Computed values

r2SCAN+D3(BJ) gives LuHI2 (P63/mmc) (+0.8% uniaxial strain along [11-20]) an energy relative to the unstrained structure of 0.346 meV per atom and a uniaxial stress (+ tensile, − compressive) of 0.649 GPa. optB88-vdW predicts that S4Se2Sn2Zr (C2/m, No. 12) (+3% (001) biaxial strain) has an energy relative to the unstrained structure of 14.48 meV per atom and an avg. in-plane stress (+ = tension) of 2.978 GPa. MACE-MPA-0 (machine-learned potential) gives Mn2B (dimanganese boride) (Fddd, No. 70) (+3% (100) biaxial strain) an energy relative to the unstrained structure of 21.27 meV per atom and an avg. in-plane stress (+ = tension) of 12.22 GPa. DFT (r2SCAN) predicts that Ca8Co (Fm-3m) (+1.5% uniaxial strain along [110]) has an energy relative to the unstrained structure of 0.798 meV per atom and a uniaxial stress (+ tensile, − compressive) of 0.410 GPa. SevenNet-0 (machine-learned potential) gives LaSc3Co4Ge2Si2 (I4mm) (-2% biaxial strain in the (001) plane) an energy relative to the unstrained structure of 5.155 meV per atom and an avg. in-plane stress (+ = tension) of -2.407 GPa. non-SCC DFTB (tight binding) gives alpha-cristobalite SiO2 (P41212) (+3% shear strain between [001] and [110]) an energy relative to the unstrained structure of 2.694 meV per atom and a shear stress component of 2.131 GPa. MACE-MPA-0 (machine-learned potential) gives MgCd2Te3 (Cc) (+1% uniaxial strain along [010]) an energy relative to the unstrained structure of 0.362 meV per atom and a uniaxial stress (+ tensile, − compressive) of 0.322 GPa. PET-OMat-S (machine-learned potential) predicts that Sr2Au4AgSn3 (P-4m2) (+1% biaxial strain in the (001) plane) has an energy relative to the unstrained structure of 0.313 meV per atom and an avg. in-plane stress (+ = tension) of 0.183 GPa. hybrid DFT (HSE06) predicts that 4H-ZnS (P63mc) (-0.5% biaxial strain in the (11-20) plane) (remark: doubtful: the reference from which the result counts may be unsound) has an energy relative to the unstrained structure of -0.284 meV per atom. r2SCAN+D3(BJ) predicts that VSCl (C2/m) (-0.8% uniaxial strain along [010]) has an energy relative to the unstrained structure of 0.728 meV per atom and a uniaxial stress (+ tensile, − compressive) of -1.323 GPa. r2SCAN+D3(BJ) predicts that Hf4ZrTiS2Se10 (P1) (+3% biaxial strain in the (001) plane) has an energy relative to the unstrained structure of 10.58 meV per atom and an avg. in-plane stress (+ = tension) of 2.249 GPa. DFT (r2SCAN) gives tetragonal barium molybdate (-3% (001) biaxial strain) an energy relative to the unstrained structure of 11.34 meV per atom and an avg. in-plane stress (+ = tension) of -3.631 GPa. MACE-MPA-0 (machine-learned potential) predicts that Fe5NiPt4 (Pmmm, No. 47) (+3.6% (001) biaxial strain) has an energy relative to the unstrained structure of 36.94 meV per atom and an avg. in-plane stress (+ = tension) of 11.94 GPa. DFT (r2SCAN) predicts that Cd3Be2Se4Te (R3m) (+2% uniaxial strain along [0001]) has an energy relative to the unstrained structure of 2.978 meV per atom and a uniaxial stress (+ tensile, − compressive) of 1.912 GPa. SevenNet-0 (machine-learned potential) gives CrMo2N2Nb (P4mm, No. 99) (+3% (001) biaxial strain) an energy relative to the unstrained structure of 17.74 meV per atom and an avg. in-plane stress (+ = tension) of 8.244 GPa. DFT (r2SCAN) gives ordered Hg0.5Cd0.5S0.5Te0.5 (R3m, No. 160) ((0001) in-plane biaxial strain of +2%, no out-of-plane cell relaxation) an energy relative to the unstrained structure of 6.903 meV per atom and an avg. in-plane stress (+ = tension) of 1.862 GPa. PET-OMat-S (machine-learned potential) predicts that Cd6MgS7 (R3m, No. 160) (+0.75% (0001) biaxial strain) has an energy relative to the unstrained structure of 0.868 meV per atom and an avg. in-plane stress (+ = tension) of 0.697 GPa. SevenNet-0 (machine-learned potential) gives Pd2PtYb (P4/mmm, No. 123) (-0.8% (001) biaxial strain) an energy relative to the unstrained structure of 0.823 meV per atom and an avg. in-plane stress (+ = tension) of -0.980 GPa. PET-OMat-S (machine-learned potential) gives AgFe8 (I4/mmm, No. 139) (-3.6% (001) biaxial strain) an energy relative to the unstrained structure of 13.99 meV per atom and an avg. in-plane stress (+ = tension) of -5.276 GPa. DFT (r2SCAN) predicts that CoHf4P (P4/mcc, No. 124) (-2.25% strain along [001], no Poisson relaxation) (remark: doubtful) has an energy relative to the unstrained structure of 6.952 meV per atom. rev-vdW-DF2 gives PbSeSnTe (P4/nmm, No. 129) (-0.75% (001) biaxial strain) an energy relative to the unstrained structure of 1.492 meV per atom and an avg. in-plane stress (+ = tension) of -1.028 GPa. PET-OMat-S (machine-learned potential) gives Hf2Te (C2/m, No. 12) (+3% (001) biaxial strain) an energy relative to the unstrained structure of 19.65 meV per atom and an avg. in-plane stress (+ = tension) of 4.022 GPa. DFT (PBEsol) predicts that Hf3Y4 (I4/mmm, No. 139) (+3% (001) biaxial strain) has an energy relative to the unstrained structure of 9.596 meV per atom and an avg. in-plane stress (+ = tension) of 1.978 GPa. vdW-DF2 predicts that Pb3Se5Sn2 (I4/mmm, No. 139) (+1% (001) biaxial strain) has an energy relative to the unstrained structure of 1.970 meV per atom and an avg. in-plane stress (+ = tension) of 0.981 GPa. DFT (r2SCAN) predicts that RuZn7 (Fm-3m, No. 225) (uniaxial strain ∥ [001]: -1%) (remark: doubtful) has an energy relative to the unstrained structure of 0.555 meV per atom. PET-OMat-S+D3(BJ) (machine-learned potential) gives PtS6Sn2 (C2/m, No. 12) ((001) in-plane biaxial strain of -1.5%, no out-of-plane cell relaxation) an energy relative to the unstrained structure of 3.587 meV per atom and an avg. in-plane stress (+ = tension) of -1.927 GPa. SevenNet-0 (machine-learned potential) predicts that NiS4Zr2 (Cm, No. 8) (uniaxial strain ∥ [010]: -1.5%) has an energy relative to the unstrained structure of 1.186 meV per atom and a uniaxial stress (+ tensile, − compressive) of -1.306 GPa. PET-MAD-S 1.6+D3(BJ) (machine-learned potential) predicts that monoclinic aluminium niobate (C2/m, No. 12) (+1.5% strain along [010], no Poisson relaxation) has an energy relative to the unstrained structure of 2.753 meV per atom and a uniaxial stress (+ tensile, − compressive) of 4.917 GPa. rigid-ion Morse (force field) gives Al2MnO6Ti (R3, No. 146) ((0001) in-plane biaxial strain of +1%, no out-of-plane cell relaxation) (remark: not the ground state) an energy relative to the unstrained structure of 2.974 meV per atom and an avg. in-plane stress (+ = tension) of 4.812 GPa. AM05 gives ZnTe (zinc telluride) (P63mc, No. 186) (+1% (0001) biaxial strain) an energy relative to the unstrained structure of 1.586 meV per atom and an avg. in-plane stress (+ = tension) of 1.000 GPa. SevenNet-0 (machine-learned potential) gives Ga2Pd5Sr (Immm, No. 71) ((100) in-plane biaxial strain of +2.4%, no out-of-plane cell relaxation) an energy relative to the unstrained structure of 15.33 meV per atom and an avg. in-plane stress (+ = tension) of 5.155 GPa. EAM (force field) predicts that Co2Ta (Fd-3m, No. 227) (uniaxial strain ∥ [111]: -3%) has an energy relative to the unstrained structure of 8.286 meV per atom and a uniaxial stress (+ tensile, − compressive) of -6.822 GPa.